- trigonal Tl2SnF6 (P-3m1, No. 164), window: 120 400: GGA-PBEsol Raman shift of the strongest line from 120 to 400 cm⁻¹ 206 cm⁻¹, scattering efficiency S of the strongest band at Raman shifts from 120 to 400 cm⁻¹ 38.2 10⁻⁹ per cm and steradian, combined scattering efficiency of all Raman peaks from 120 to 400 cm⁻¹ (longitudinal optical phonons omitted) 40.4 10⁻⁹ per cm and steradian, area of the dominant Raman band in the 120–400 cm⁻¹ window normalised to the whole-spectrum area 12 %, maximum phonon frequency ω_max at the Gamma point (no NAC) 533 cm⁻¹
- rhombohedral K2B12H3I9 (R3, No. 146), window: 120 400: r²SCAN Raman shift of the strongest line from 120 to 400 cm⁻¹ 143 cm⁻¹, scattering efficiency S of the strongest band at Raman shifts from 120 to 400 cm⁻¹ 158.5 10⁻⁹ per cm and steradian, combined scattering efficiency of all Raman peaks from 120 to 400 cm⁻¹ (longitudinal optical phonons omitted) 372.7 10⁻⁹ per cm and steradian, area of the dominant Raman band in the 120–400 cm⁻¹ window normalised to the whole-spectrum area 19 %, maximum phonon frequency ω_max at the Gamma point (no NAC) 2667 cm⁻¹
- rhombohedral TlTa(BO3)2 (R-3, No. 148), window: 120 400: GGA-PBEsol Raman shift of the strongest line from 120 to 400 cm⁻¹ 388 cm⁻¹, scattering efficiency S of the strongest band at Raman shifts from 120 to 400 cm⁻¹ 242.8 10⁻⁹ per cm and steradian, combined scattering efficiency of all Raman peaks from 120 to 400 cm⁻¹ (longitudinal optical phonons omitted) 269.9 10⁻⁹ per cm and steradian, area of the dominant Raman band in the 120–400 cm⁻¹ window normalised to the whole-spectrum area 24 %, maximum phonon frequency ω_max at the Gamma point (no NAC) 1224 cm⁻¹
- tetragonal Rb2HfI6 (I4/m, No. 87), window: 120 400: r2SCAN+rVV10 Raman shift of the strongest line from 120 to 400 cm⁻¹ 148 cm⁻¹, scattering efficiency S of the strongest band at Raman shifts from 120 to 400 cm⁻¹ 602.1 10⁻⁹ per cm and steradian, combined scattering efficiency of all Raman peaks from 120 to 400 cm⁻¹ (longitudinal optical phonons omitted) 602.1 10⁻⁹ per cm and steradian, integrated intensity of the dominant Raman line in the 120 to 400 cm⁻¹ window normalised to the sum over all lines above 50 cm⁻¹ (LO lines excluded) 33 %, maximum phonon frequency ω_max at the Gamma point (no NAC) 154 cm⁻¹